DFT results

ordered Sn0.125Si0.875 (P-43m, #215) by revPBE => calculated minimum direct energy gap 0.280 eV
ordered ZnSe0.5Te0.5 (P3m1, #156) by LDA => bulk modulus 61 GPa
BiSbI (Cm, #8) by PET-OMAD-S+D3(BJ) (machine-learned potential) (remark: without LO-TO splitting) => highest optical phonon frequency at Γ 168 cm-1
YScInN3 (P3m1), +4.5% shear strain between [11-20] and [1-100] by PBE => average distance from each atom to its closest neighbor 2.303 angstrom, shortest Y–neighbor distance in the first coordination shell 2.374 angstrom, distance from Y to its farthest first-shell neighbor 2.407 angstrom